Simulation summary

Compound & Symmetry & System & Method & Remark & Result \\
\hline
AlTa$_{2}$C & P6$_{3}$/mmc, #194 & vacancy-assisted Cu migration, on Al's site, paired with a vacancy of Al & r2SCAN meta-GGA & not checked against measurements & vacancy–solute binding energy, positive for attraction -0.15 eV \\
unsupported 2-cation-layer Hf$_{0.5}$Zr$_{0.5}$O$_{2}$ (110) slab cleaved from the tetragonal P42/nmc phase & - & indexed on a 3.6 × 3.6 × 5.2 Å cell, Hf and Zr in alternate planes, with 2 H2O taken up on each face per 26 Å² cell & r2SCAN on r2SCAN+rVV10 geometries & the same calculation in r2SCAN+rVV10 missed its lab check; the bare film was held to its symmetry & total-energy change on adsorption per H$_{2}$O added to the pristine slab (negative if stabilizing) -2.680 eV \\
Cl-containing Σ = 17 (530)[001] symmetrical tilt boundary in BCC Mo & - & substituting for Mo, 1.15 solute atoms per nm² & r2SCAN + Landauer transport & this method missed its lab check on pure metals' clean boundaries; may not be converged & excess specific resistance relative to the clean boundary 0.039 fΩ m²; areal resistance 0.900 fΩ m²; mean electron reflectance 51.9 %; conductance per area from the Landauer formula 0.5764 ×10¹⁵ S/m² \\
surface reaction Ta(CH$_{3}$)$_{3}$Cl$_{2}$_ads → Ta(CH$_{3}$)$_{2}$Cl$_{2}$_ads + CH$_{3}$_ads on TaSi$_{2}$(10-12), Si termination & - & - & harmonic transition-state theory on RPBE//rev-vdW-DF2 & - & log10 of the reactive sticking coefficient at 300 °C -19.3 \\
diamond-structure Ge (Fd-3m) in which Sb replaces 0.463% of the atoms (N_Sb = 2.0×10²⁰ cm⁻³) & - & periodic array of neutral dopants, at the undoped r2SCAN lattice, no spin-orbit coupling, conduction band edge taken at L & r2SCAN meta-GGA & not checked against measurements & n/N$_{D}$ 1 \\
thermal ALD of RuSi on Ru/Si-terminated CsCl-type RuSi(110) from Ru(acac)2(CO)2, then SiH3CH3 & - & doses: 10 Pa for 2 s then 100 Pa for 10 s, with 5 s purges, acac: acetylacetonate & a mean-field microkinetic model on RPBE//rev-vdW-DF2 (worse than guessing on published processes) & this model missed its lab check; the model has no sink for the precursor's carbon, so any that stays limits growth; saturation is unsure, as dense layers rebuild the surface; no growth of RuSi; that may be false, as this functional puts deposition too far uphill & net growth per cycle (GPC) of Ru at 300 °C 0.00 atoms/nm²; net growth per cycle (GPC) of Si at 300 °C 0.00 atoms/nm²; net growth per cycle (GPC) of Ru at 400 °C 0.00 atoms/nm²; net growth per cycle (GPC) of Si at 400 °C 0.00 atoms/nm² \\
e + WCl$_{5}$(OH$_{2}$) → Cl + WCl$_{4}$(OH$_{2}$)+ + 2e (dissociative ionization, gas phase) & - & - & B2GP-PLYP-D3(BJ)//ωB97X-D3(BJ) & not checked against measurements & reaction threshold energy from thermochemistry at 0 K 10.35 eV \\
amorphous SiO2 with 4.1 OH per nm² & - & RuO4 adsorbed on a full inhibitor layer of butyltrihydroxysilane (bound by Si(nBu)(OH)3 + H* → SiC4H11O2* + H2O; 2.8 per nm²), less one molecule per cell,, 1.45 nm² cell & r2SCAN+rVV10 & one patch of a glass that a learned potential made; the slab has a lower form & minimum O(molecule)–H(surface) distance 1.98 Å; height of the precursor Ru atom above the topmost heavy atom of the undisturbed layer -2.6 Å; Bader net charge of the adsorbate -0.05 e \\
cyclo[C(CH$_{3}$)(SiI$_{3}$)CHCHCHCH] on Si-terminated PtSi(011) (axes b < a < c) & - & - & RPBE//rev-vdW-DF2 & the same calculation in rev-vdW-DF2 missed its lab check & E$_{ads}$ (negative if bound) -0.36 eV; formation energy (gas-phase reference states: CH$_{4}$, SiH$_{4}$, HI, H$_{2}$) 5.37 eV \\
C54 TiSi2(001) with 7.6 N atoms per nm², deposited at random and annealed & - & mean of 2 samples, 157 Å² surface cell, with a the shortest axis and c the longest & LAK + Boltzmann transport & the same calculation in r2SCAN missed its lab check on pure metals; the bare face reconstructs in this cell & drift-momentum loss fraction 1 − p on electron scattering (specular = 0) 0.810; resistivity increase due to surface scattering times film thickness, per surface, for thick films, averaged over the direction of current flow 13.26 μΩ cm nm; excess resistivity × film thickness per surface, thick-film limit, for current flow along [100] 14.41 μΩ cm nm; excess resistivity × film thickness per surface, thick-film limit, for current flow along [010] 12.09 μΩ cm nm \\
wurtzite CoO(0001) with 5.7 bridging OH per nm² (a model of cobalt's native oxide) & - & reaction OH* + aniline → NHPh* + H2O, 1.40 nm² cell & rev-vdW-DF2//r2SCAN+rVV10 & not checked against measurements; this method nearly closes the oxide's gap & ΔE$_{r}$ for forming the adsorbed products from the non-interacting reactants -0.74 eV; ΔE$_{r}$ for non-interacting reactants going to non-interacting products 0.00 eV; desorption energy of the gaseous by-product 0.74 eV \\
solid C10H32Si6 (SMILES C[SiH]1[Si](C)(C)[Si](C)(C)[SiH](C)[Si](C)(C)[Si]1(C)C) & - & molecular crystal, space group P21/c, 2 formula units per primitive cell & rev-vdW-DF2 & - & dens. 1.045 g cm⁻³; lattice parameter along the unique axis 15.669 Å; lowest optical phonon frequency at q = 0 32 cm^-1 \\
gallium mononitride (GaN) & - & substitutional Pb impurity at the Ga site, net spin 0 μB at charge +1 and 1 μB at charge 0 & HSE06 hybrid DFT & from an extrapolated curve; such values missed their lab check & Franck–Condon relaxation energy in charge state 0 after a vertical transition from charge state +1 0.62 eV; S$_{HR}$ in charge state 0, from the geometry of charge state +1 10 \\
GeAsSe & Pnna, #52 & Cr interstitial defect & HSE06 hybrid DFT & this charge state isn't settled & r$_{min}$(Cr–Se), charge state q = +2 2.57 Å; r$_{min}$(Cr–Se), charge state q = +1 2.54 Å; r$_{min}$(Cr–Se), charge state q = 0 2.54 Å; r$_{min}$(Cr–Se), charge state q = -2 2.49 Å \\
Si(111), with one H on each top Si atom & - & surface Si atom (bonded to 3 Si, and to O of the adsorbate; level with the adsorbate-free surface's top heavy atom) beside reacted acetic acid (turned into C2H5O2 (with H from the slab, on Si)), coverage 0.87 per nm² & r2SCAN+rVV10 & other products may be lower & minimum bond distance r$_{min}$(Si–Si) 2.34 Å; longest Si–Si bond 2.36 Å; Si–O bond length to the adsorbate 1.67 Å \\
In-Ga-Zn oxide (amorphous, 1:1:4 metal atomic ratio) & - & Ga atom (neighbours O at 1.79, 1.87, 1.87 and 1.90 Å; nearest metal Ga at 3.03 Å; 4.38 Å from the defect) at an O vacancy (charge +1; the missing O was bonded to 1 In, 1 Ga and 2 Zn; nearest metals Ga at 1.8 Å, Zn at 2.2 Å, In at 2.5 Å, Zn at 2.6 Å and Zn at 3.2 Å) & r2SCAN meta-GGA & not checked against measurements; a learned potential made the glass; this method's Ga and In couplings were 30 to 70% too small in two measured radicals; the isotropic part lacks core polarization; this form is never the stable one in HSE06 & a$_{iso}$ for ⁶⁹Ga 114 MHz; smallest-magnitude principal value of the ⁶⁹Ga hyperfine tensor 109 MHz; intermediate-magnitude principal value of the ⁶⁹Ga hyperfine tensor 109 MHz; principal ⁶⁹Ga HFCC (largest in magnitude) 124 MHz \\
elementary step CH$_{3}$C* → CH$_{3}$* + C* on CoAl(110) with mixed Al/Co termination & - & - & optB88-vdW//rev-vdW-DF2 & the same calculation in rev-vdW-DF2 missed its lab check & activation barrier relative to the adsorbed reactant 1.63 eV \\
the third transition state in the aqueous cleavage of the Si-O bond of Si(OH)3-OCH3 (a cluster model of deposited SiO2) by HF2⁻ & - & 3 further explicit waters, etchant at 1 mol/L, associative path; at this point: Si-O breaks & ωB97M-V/SMD//B3LYP-D4 & - & Si-O Wiberg bond order (bond to the leaving group) 0.24; IAO-derived charge of the silicon center 1.93 e; IAO atomic charge on the departing O atom -0.59 e \\
reaction Ir(cod)* → Ir* + cod* on Si-terminated IrSi(011) (axes b < a < c) & - & cod: 1,5-cyclooctadiene & rev-vdW-DF2 & this method puts whole depositions too far uphill & reaction energy for separately adsorbed reactants and products 1.41 eV \\
aqueous conversion of [Cu(C2H3N3)(H2O)5]²⁺ (octahedral, doublet, ligand bound by 1 ring N, protonated at ring N) to [Cu(C2H3N3)(H2O)3]²⁺ (square planar, doublet, ligand bound by 1 ring N, protonated at ring N) & - & balanced by liquid water; ligand, in any protonation state: 1,2,4-triazole & PBE0-D3(BJ)/SMD//B3LYP-D4 with no outer waters & not checked against measurements & standard Gibbs energy change (ΔG°, 25 °C) 18.6 kJ/mol \\
monoclinic P21/c Hf$_{0.5}$Zr$_{0.5}$O$_{2}$ co-doped with Y (12.5%) and Nb (12.5%) on the cation sublattice & - & stress-free, one quasi-random Hf12Zr12Y4Nb4O64 cell & r2SCAN+rVV10 & not checked against measurements & shortest pseudocubic lattice parameter 5.121 Å; intermediate pseudocubic lattice constant 5.230 Å; long-axis lattice parameter of the pseudocubic cell 5.278 Å \\
SiOCN glass (H atomic fraction 11%, model stoichiometry Si$_{40}$O$_{40}$N$_{18}$C$_{10}$H$_{14}$) & - & one HCl molecule, at one cell's lowest site, centred 2.7 Å from the nearest atom of the undisturbed glass, closest contact H to O 1.74 Å & r2SCAN+rVV10 & not checked against measurements; the glass is a bond-switching model; for the intact gas, which may also react with the glass & solution energy E$_{sol}$ (gas-phase reference, negative = bound) -0.59 eV; ZPE term in the dissolution energy 0.05 eV \\
beta-Si3N4 & P63/m & C on N's site, 2c (on the threefold axis) N site, charge -1, no free-carrier scattering, 1e20 defects/cm³ & HSE06 (partly with r2SCAN force constants) + T-matrix and Boltzmann transport & the same calculation in r2SCAN missed its lab check on dopants that give free carriers; the change in the bonds probably reaches beyond the atoms calculated; this method makes the pure crystal's conductivity far too high & avg. phonon-defect scattering rate (ΔM only, f = 2 THz) 0.00063 ns⁻¹; avg. phonon-defect scattering rate (ΔM only, f = 3 THz) 0.0043 ns⁻¹; avg. phonon-defect scattering rate (ΔM only, f = 4 THz) 0.0088 ns⁻¹; avg. phonon-defect scattering rate (ΔM only, f = 6 THz) 0.065 ns⁻¹; avg. phonon-defect scattering rate (ΔM only, f = 8 THz) 0.35 ns⁻¹; avg. phonon-defect scattering rate (ΔM only, f = 12 THz) 2.9 ns⁻¹ \\
self-diffusion of aluminum along the Σ5 (210)[001] symmetric tilt boundary in fcc aluminum & - & - & RPBE & the same calculation in r2SCAN missed its lab check & Q = E$_{f}$ + E$_{m}$ along [001] (E$_{f}$ = 0 if no defect must form) 0.49 eV; Q = E$_{f}$ + E$_{m}$ along [1-20] (E$_{f}$ = 0 if no defect must form) 0.64 eV \\